Within r²SCAN, SrIrVO6 (space group C2) is found to have a m_e* (DOS) of 17 m₀, an effective density of states for electrons at T = 300 K of 1.8e+21 cm⁻³, an E(next same-spin CB) − E(lowest CB) of 0.01 eV, an effective mass (holes) of 15 m₀, a valence band DOS mass of 14 m₀ and an effective DOS N_v (T = 300 K) of 1.3e+21 cm⁻³.
Mn2Ti3S8 (space group C2/m) was studied in r²SCAN, where its m_e* (DOS) equals 1.6 m₀, its effective density of states for electrons at T = 300 K equals 5.3e+19 cm⁻³, its E(next same-spin CB) − E(lowest CB) equals 0.19 eV, its effective mass (holes) equals 2.3 m₀, its valence band DOS mass equals 3.7 m₀ and its effective DOS N_v (T = 300 K) equals 1.8e+20 cm⁻³.
Within r²SCAN+U+rVV10, CsKCoCl4 (space group P21/m) is found to have a m_e* (DOS) of 17 m₀, an effective density of states for electrons at T = 300 K of 1.8e+21 cm⁻³, an E(next same-spin CB) − E(lowest CB) of 0.02 eV, an effective mass (holes) of 12 m₀, a valence band DOS mass of 11 m₀ and an effective DOS N_v (T = 300 K) of 9.2e+20 cm⁻³.
SrPd4P6 (space group C2/c) was studied in r²SCAN, where its m_e* (DOS) equals 0.50 m₀, its effective density of states for electrons at T = 300 K equals 8.9e+18 cm⁻³, its CB1–CB2 separation equals 0.75 eV, its effective mass (holes) equals 0.43 m₀, its valence band DOS mass equals 1.5 m₀ and its effective DOS N_v (T = 300 K) equals 4.7e+19 cm⁻³.
Ba2CaV2Si4O14 (space group P1) was studied in r²SCAN+U, where its m_e* (DOS) equals 9.7 m₀, its effective density of states for electrons at T = 300 K equals 7.6e+20 cm⁻³, its E(next same-spin CB) − E(lowest CB) equals 0.44 eV, its E_CBM(opposite spin) − E_CBM equals 0.02 eV, its effective mass (holes) equals 33 m₀ and its valence band DOS mass equals 15 m₀.
Within r²SCAN+rVV10, Fr2BiInI6 (space group Fm-3m) is found to have a m_e* (DOS) of 0.75 m₀, an effective density of states for electrons at T = 300 K of 1.6e+19 cm⁻³, a CB1–CB2 separation of 0.00 eV, an effective mass (holes) of 0.036 m₀, a valence band DOS mass of 0.030 m₀ and an effective DOS N_v (T = 300 K) of 1.3e+17 cm⁻³.
CuAuAl2Te4 (space group Pmn21) was studied in r²SCAN+rVV10, where its m_e* (DOS) equals 0.15 m₀, its effective density of states for electrons at T = 300 K equals 1.4e+18 cm⁻³, its CB1–CB2 separation equals 0.12 eV, its effective mass (holes) equals 0.46 m₀, its valence band DOS mass equals 0.71 m₀ and its effective DOS N_v (T = 300 K) equals 1.5e+19 cm⁻³.
Cs3TbTm2Te6 (space group C2/m) was studied in r²SCAN+rVV10, where its m_e* (DOS) equals 1.2 m₀, its effective density of states for electrons at T = 300 K equals 3.1e+19 cm⁻³, its CB1–CB2 separation equals 0.29 eV, its effective mass (holes) equals 0.52 m₀, its valence band DOS mass equals 1.1 m₀ and its effective DOS N_v (T = 300 K) equals 2.8e+19 cm⁻³.
Within r²SCAN, Mg2ZnMoO6 (space group R3) is found to have a m_e* (DOS) of 5.7 m₀, an effective density of states for electrons at T = 300 K of 3.4e+20 cm⁻³, a CB1–CB2 separation of 0.26 eV, an effective mass (holes) of 1.9 m₀, a valence band DOS mass of 3.6 m₀ and an effective DOS N_v (T = 300 K) of 1.7e+20 cm⁻³.
Rb3Br2Cl (space group P-3m1) was studied in r²SCAN+rVV10, where its m_e* (DOS) equals 0.39 m₀, its effective density of states for electrons at T = 300 K equals 6.2e+18 cm⁻³, its CB1–CB2 separation equals 1.35 eV, its effective mass (holes) equals 5.1 m₀, its valence band DOS mass equals 6.7 m₀ and its effective DOS N_v (T = 300 K) equals 4.3e+20 cm⁻³.
Within r²SCAN, SrScH5 (space group C2/c) is found to have a m_e* (DOS) of 3.1 m₀, an effective density of states for electrons at T = 300 K of 1.4e+20 cm⁻³, a CB1–CB2 separation of 1.17 eV, an effective mass (holes) of 0.97 m₀, a valence band DOS mass of 0.96 m₀ and an effective DOS N_v (T = 300 K) of 2.3e+19 cm⁻³.
MnIn2AlS6 (space group C2/c) was studied in r²SCAN, where its m_e* (DOS) equals 5.8 m₀, its effective density of states for electrons at T = 300 K equals 3.5e+20 cm⁻³, its E(next same-spin CB) − E(lowest CB) equals 0.00 eV, its effective mass (holes) equals 3.6 m₀, its valence band DOS mass equals 4.7 m₀ and its effective DOS N_v (T = 300 K) equals 2.6e+20 cm⁻³.